Simulation summary

ferroelectric Pca2_1 ZrO2(001) film sandwiched between W(110) electrodes under short-circuit conditions, 8 cation planes thick, bcc W strained to fit the film, abrupt single-domain model, polarization counted from cubic fluorite, polarized from bottom to top, with one O moved from the film's outermost layer into the electrode at the top interface, one per 80 Å², neutral cell by LDA on r²SCAN+rVV10 geometries (remark: the same calculation in r2SCAN+rVV10 missed its lab check) → energy with that O displaced into the electrode, relative to leaving it in place 2.69 eV
a shorted capacitor of polar (Pca21) ZrO2 (001) between Ru(0001) electrodes, 8 cation planes thick, hcp Ru strained to fit the film, abrupt single-domain model, polarization counted from cubic fluorite, polarized from bottom to top, with one O moved from the film's outermost layer into the electrode at the bottom interface, one per 80 Å², neutral cell by PBEsol on r²SCAN+rVV10 geometries (remark: the same calculation in r2SCAN+rVV10 missed its lab check; the electrode is strained by up to 5.5%) → energy with that O displaced into the electrode, relative to leaving it in place 3.78 eV